First-principles data

Mo(acac)2* on the Mo(321) surface, acac: acetylacetonate by rev-vdW-DF2 => shortest Mo(adsorbate)–Mo(surface) bond length 2.60 Å, shortest adsorbate-to-substrate C–Mo bond distance 2.32 Å, shortest adsorbate-to-substrate H–Mo bond distance 2.12 Å, shortest adsorbate-to-substrate O–Mo bond distance 2.07 Å, C-H bond length of the adsorbed species 1.15 Å, r_max(C–C), adsorbate-internal bonds 1.53 Å